Calculated properties

At the HSE12 level, TiTaAl(10-10) (#194) (7.9 Å thin film) shows a calculated band gap of 0.00 eV.
According to vdW-DF3-opt1, a slab model of the (111) surface of Rb2ZrBr6 (about 12 Å thick, orientation given in the ordered crystal's axes, with thallium in place of the outermost rubidium) has a calculated band gap of 2.63 eV.
At the HISS level, the (010) surface of Ga5PAs2Sb2 (Cm) (6.1 Å film) shows a calculated band gap of 0.90 eV.
At the HSE06 level, Cd4HgS4Te(010) (#8) (4.2 Å thin film) shows a calculated band gap of 2.79 eV.